Calculated properties

4H-SiC in P6₃mc, hexagonal, H-C pair (Hᵢ–Cᵢ), 4H polytype, charge 0, spin 1/2, about Cs symmetry, nucleus: C with 1 H at 1.09 Å, 1 C at 1.40 Å and 2 Si at 1.81 Å, part of the defect, 1.4 Å from the atom with the most spin | PBEsol on HSE06 geometries | isotropic ¹³C hyperfine coupling constant -8.09 MHz | ¹³C anisotropic hyperfine parameter b (A∥ = a + 2b) 8.80 MHz | spin density integrated over the atom's Voronoi cell 0.070 electrons